HISS predicts that the nitrogen-on-oxygen substitutional defect in InGaZnO4 (amorphous) (original O-site coordination: 1 Ga + 3 In at 1.91, 2.14, 2.26 and 2.33 Å, respectively) (remark: a learned potential made the glass; not checked against measurements, and a related check on crystals missed; one site in one model) has a transition level ε(+/−) measured down from the CBM of 1.58 eV and a transition level ε(+/−) measured from the VBM of 1.85 eV.